First-principles data

With HSE06 on r2SCAN geometries, we obtain for an O atom (of a hydroxyl; neighbours Ga at 1.89 Å (which has 4 O), In at 2.25 Å (6 O); H at 0.987 Å; 0.99 Å from the defect) at interstitial H (charge -1; as a hydroxyl; nearest metals Ga at 2.5 Å, Ga at 2.7 Å, In at 2.8 Å, Ga at 3.2 Å and Zn at 3.2 Å) in amorphous InGaZnO4 (remark: such values missed their lab check; a learned potential made the glass; it may ionize in a larger cell; metals trap two of the electrons, and in HSE06 such forms are almost never as stable as charge +1; includes a lasting rearrangement of the glass) a ¹⁷O quadrupole coupling constant (C_Q) of 5.62 MHz and a quadrupolar asymmetry of 0.78.